Rh5Pt in P4/mmm by r2SCAN meta-GGA => lattice constant a 2.701 Å, lattice constant c 11.49 Å, density 14.05 g/cm³, mean distance to the nearest neighbour 2.677 Å
CoFeTa4 in No. 97, shear strain of +4.5% between the [110] and [001] directions by AM05 => density of states within about 0.2 eV of the Fermi level 0.985 states/eV per atom, energy relative to the unstrained cell 6.445 meV/atom, shear stress 3.078 GPa
HgCa2F6 in No. 71, -1.2% (001) biaxial strain by r2SCAN meta-GGA => lattice constant a 3.819 Å, lattice constant b 5.420 Å, lattice constant c 11.79 Å, density 5.370 g/cm³, mean distance to the nearest neighbour 2.348 Å, shortest distance from F to its first shell of neighbours 2.337 Å
TiCo2Si2 in No. 139 by DFT (PBEsol) => bulk modulus 196 GPa
Nb2GaInMg4N8 in No. 6 by mBEEF => theoretical band gap 3.3 eV
Si2SSe3 in No. 5 by DFT (PBEsol) => static dielectric constant 9
PdSr2 in No. 139 by r2SCAN meta-GGA (remark: doubtful) => density of states within about 0.2 eV of the Fermi level 0.571 states/eV per atom, mean Fermi velocity 4.206 10⁵ m/s
Al3CuIrAg in No. 10 by DFT (PBEsol) => formation energy -0.3 eV per atom
Rh3Ag in Cmmm, on the lattice of Pd3Ag by HISS => theoretical band gap 0.0 eV
ZrGeC2 in No. 156 by DFT-LDA => theoretical band gap 1.1 eV
Cu2SiSe3 in No. 44, at 2 GPa by r2SCAN+D3(BJ)+SOC => volume 20 Å³ per atom
Ag5Ba2SbSe5S in No. 8 by r2SCAN+rVV10 => electron effective mass 0.51 electron masses
CdAgCsTe2 in No. 119 by r2SCAN meta-GGA (remark: without LO-TO splitting) => highest zone-center phonon 138 cm⁻¹
In4AgAu in No. 123 by BEEF-vdW => density of states within about 0.4 eV of the Fermi level 0.387 states/eV per atom
SnMnTl2S4 in No. 121 by DFT (PBEsol) => shear modulus (Hill average) 14.09 GPa, Young's modulus (Hill average) 36.99 GPa, highest zone-centre vibration of the computed cell 347.1 cm⁻¹, Poisson's ratio (Hill average) 0.312, longitudinal speed of sound in a polycrystal 2.891 km/s, transverse speed of sound in a polycrystal 1.511 km/s
PI3 in P-1 by G0W0+BSE => binding energy of the lowest direct exciton 0.648 eV
chalcopyrite ZnSnN2 in I-42d by PET-MAD-S 1.6 (machine-learned potential) (remark: without LO-TO splitting) => highest zone-center phonon 655 cm⁻¹
K2RbH2F in No. 139, +1.5% (001) biaxial strain by MS1 => volume 24 Å³ per atom
Ca2SrBaO2S2 in No. 156, cell parameters taken from BaSrCd2O2S2 by r2SCAN meta-GGA => lowest optical phonon at the zone centre (negative if imaginary) 55.06 cm⁻¹, mean electronic relative permittivity 3.775, long-wavelength refractive index (mean over directions) 1.943, birefringence (extraordinary less ordinary index) -0.006
MgCd3S2TeSe in Cm by DFT (PBEsol) => bulk modulus 51 GPa
Al6Pt4RhRu in No. 139 by DFT (PBEsol) => transverse speed of sound in a polycrystal 2.524 km/s, elastic Debye temperature 350.1 K
lithium zinc orthophosphate (LiZnPO4) in No. 82 by DFT (PBEsol) => elastic constant C13 58.23 GPa, elastic constant C33 92.66 GPa, elastic constant C44 40.71 GPa, Poisson's ratio (Hill average) 0.311, longitudinal speed of sound in a polycrystal 5.553 km/s, transverse speed of sound in a polycrystal 2.910 km/s
Cu2NaPSe2S2 in No. 42 by PET-OMAD-S (machine-learned potential) => volume 20 Å³ per atom
NbTi3C4 in No. 166 by SevenNet-0 (machine-learned potential) => lowest optical phonon at the zone centre (negative if imaginary) 108.2 cm⁻¹